- clean Cu(111) surface after addition of 4.6 N/nm², recoil ejection of N from the surface, N knocked outward at 0° to the surface normal, starting 0.03 Å below the highest atom, 4 N-Cu bonds to the substrate, 0.66 nm² supercell at 0 K: RPBE on r2SCAN geometries (remark: the same calculation in r2SCAN missed its lab check on differences between elements' cohesive energies) energy required to fully detach neutral N without re-optimisation of any atomic positions 4.35 eV
- clean Ir(111), ordered monolayer of the phosphonic acid C18H39O3P (R-PO(OH)2 → RPO3* + H2, R = octadecyl), coverage 3.93 molecules nm⁻², 1 per surface cell: rev-vdW-DF2 (remark: not checked against measurements; a thicker slab probably binds a little more strongly) average reaction energy per adsorbate (uncoated surface and gas as reference, negative = favourable) -2.33 eV, ΔE$_{rxn}$ per unit area (vs uncoated surface + gas, negative if exothermic) -9.2 eV/nm²
- amorphous oxide of Ga and Zn in the atomic ratio 1:1, O atom (neighbours Ga at 1.84 Å (which has 4 O), Ga at 1.96 Å (5 O), Zn at 2.02 Å (4 O); 1.92 Å from the defect) at an O vacancy (charge +2; the missing O was bonded to 2 Ga and 1 Zn; nearest metals Ga at 1.9 Å, Ga at 2.0 Å, Zn at 2.2 Å, Zn at 3.1 Å and Ga at 3.2 Å), smeared by 1 eV, energy axis anchored to the peak position measured for ZnO: LAK with a full core hole on r2SCAN geometries (remark: such values missed their lab check; a learned potential made the glass) oxygen K-edge XAS onset (0.25 Mb cross-section threshold) 532.07 eV, intensity-weighted mean energy of the O K-edge absorption (528–548 eV) 538.55 eV, X-ray absorption peak energy E$_p$ (O K edge, 1st of 2 peaks) 535.0 eV, photon energy of O K-edge absorption peak 2 of 2 546.2 eV
- Ge-substituted diamond (Fd-3m, Ge/(Ge+C) = 3.12%, Ge content 5.5×10²¹ cm⁻³), neutral dopants arranged periodically, fixed undoped r2SCAN cell, without spin-orbit interaction: HSE06 on r2SCAN geometries (remark: not checked against measurements) number of delocalized host-band carriers per dopant atom 0.00, calculated E$_g$ (undoped host) 5.296 eV, calculated minimum filled-to-empty band gap E$_{gap}$ of the doped material across the Brillouin-zone sampling points 4.932 eV
- monoclinic HfO2 (space group P21/c), Ca on Hf's site next to Nb on Hf's site, charge -2, spin 1/2, about C1 symmetry, nucleus: Hf with 7 O at 2.05 to 2.24 Å, 3.41 Å from the atom with the most spin: HSE06 hybrid DFT spin density integrated over the atom's Voronoi cell 0.005 electrons, atomic d spin population ρ$_d$ (PAW sphere) 0.005 electrons
- a-In–Ga–Zn–O with cation ratio In:Ga:Zn = 1:1:4, O atom (bonded to 1 Ga and 3 Zn at 1.83 to 2.46 Å), quenched sample no. 6, free of defects: HSE06 on r2SCAN geometries (remark: such values missed their lab check; a learned potential made the glass) ¹⁷O quadrupole coupling C_Q (eQV_zz/h) 4.41 MHz
- clean Ru(0001), C atom (in C14H18Ru; bonded to 3 C and Ru) of reacted Ru(EtCp)2 (rearranged), coverage 0.99 × 10¹⁴ cm⁻²: RPBE ΔSCF on r2SCAN+rVV10 geometries (remark: not checked against measurements; other products may be lower; a charge-transfer final state, so the main line may lie higher) core-level C 1s binding-energy shift (relative to C bonded to 3 C and Ru in gaseous Ru(EtCp)2, after adding the adsorbate-free surface's work function) -0.35 eV
- MgZnO$_2$ (Pmc2₁) with 6.25% Ge substitution for Mg (1.3×10²¹ cm⁻³), non-SOC calculation, ordered alloy host at its undoped r2SCAN lattice constants, periodic neutral impurity array: r2SCAN meta-GGA (remark: not checked against measurements; the valence band edge is ill-defined) calculated mean position of the Ge s gap level above E$_{VBM}$ 1.43 eV, calculated Ge s in-gap band minimum above the valence-band edge 1.25 eV, calculated top of the Ge s level in the gap above the valence band edge 1.46 eV, occupation fraction of the Ge s-derived gap state 100 %, percentage of the Ge s defect level within the gap projected onto Ge 29 %
- the reaction Si2H6* → SiH3SiH2* + H* on Co/Si-terminated CoSi(100) precovered with 8.5 Cl per nm², 1.17 nm² cell: harmonic transition-state theory on optB88-vdW//rev-vdW-DF2 (remark: the same calculation in rev-vdW-DF2 missed its lab check on clean surfaces' barriers; the layer rearranges into a higher form than its reference, and a lower one may exist) log10 of the reactive sticking probability at 300 °C, assuming no blocking by the layer -14.6
- amorphous oxide of In and Ga in the atomic ratio 1:5, Ga atom (bonded to 5 O at 1.88 to 2.01 Å), quenched sample no. 8, free of defects: HSE06 on r2SCAN geometries (remark: such values missed their lab check; a learned potential made the glass; the sign means little, as η is near 1) ⁷¹Ga quadrupole coupling constant (C_Q) 13.3 MHz
- OH-terminated α-Al$_2$O$_3$(0001) with 15.3 bridging OH nm⁻², band of the O-H stretch of OH bonded to two Al (the lower in wavenumber of 2 such; one mode per cell) at the reacting site before the step O-H* + Ru(EtCp)2 → O-Ru(EtCp)* + EtCpH, in-plane cell area of 1.4 nm²: DFT (PBEsol) (remark: such values missed their lab check in r2SCAN+rVV10) harmonic frequency ω 3674 cm-1
- interstitially incorporated O$_2$ molecule in amorphous gallium-zinc oxide (Ga:Zn molar ratio of 2:1), charge -2, as a peroxide ion, with O bonded to Ga at 1.90 Å, Zn at 2.03 Å, and O bonded to Ga at 2.05 Å, Zn at 2.08 Å, Zn at 2.16 Å, Zn at 2.41 Å: r2SCAN meta-GGA (remark: a learned potential made the glass) O–O bond length 1.491 angstrom, highest harmonic wavenumber of the defect with the host atoms frozen 876 cm-1, average partial charge of that oxygen from Bader analysis -0.72 e